{"formula": "(110)-oriented LiPd2Sb surface", "sg": "Fm-3m", "case": "11.3 Å slab", "xc": "MACE-MPA-0 (machine-learned potential)", "specific surface energy [J m-2]": 0.67}
{"formula": "(10-10)-oriented HfNbC2 surface", "sg": "R-3m", "case": "5.5 Å slab", "xc": "DFT (PBE)", "remark": "doubtful: it includes the strain energy of another functional's geometry", "specific surface energy [J m-2]": 3.61}